First-principles data

Crystal, Method, Remark, "Forward barrier Ea,fwd, referenced to the adsorbed reactant [eV]"
the reaction HfH(cyclo[CCHCHCHCH])(Cp)* → HfH(cyclo[CCHCHCHCH])* + (Cp)* on Hf/N-terminated HfN(100), r2SCAN+rVV10//rev-vdW-DF2, the same calculation in rev-vdW-DF2 missed its lab check, 0.83